{"compound": "KN2SO2F5", "space_group": "P21/m", "method": "r2SCAN+rVV10", "formation energy from the elements [eV/atom]": -1.30}
{"compound": "Ba5Sn3", "space_group": "I4/mcm", "method": "r2SCAN", "reflectivity at 450 nm [%]": 38, "reflectivity at 550 nm [%]": 45, "reflectivity at 633 nm [%]": 46, "reflectivity at 650 nm [%]": 46}
{"compound": "NaNO", "space_group": "P21/c", "method": "r2SCAN shifted to the HSE06 gap", "refractive index n for 589 nm light polarised at 35° to the c axis": 1.52, "index of refraction along b at a wavelength of 589 nm": 1.77, "real part of the refractive index at 589 nm with the electric field 26° off the a axis": 1.78}
{"compound": "Ni5Ir", "space_group": "C2/m", "method": "r2SCAN", "modulus of the Ni atomic spin moment with SO coupling [μ_B]": 0.86, "modulus of the Ir atomic spin moment with SO coupling [μ_B]": 0.79, "net spin magnetic moment including spin–orbit interaction [μB per formula unit]": 4.77}